DFT (r2SCAN) run on Y-Cu-Au compound YCu3Au2 [R3m, rhombohedral] finished: shear modulus = 43 GPa, Young's modulus E = 115 GPa
hybrid DFT (HSE06) run on Na3Ba4SiO [I4/mcm] finished: calculated bandgap = 0.00 eV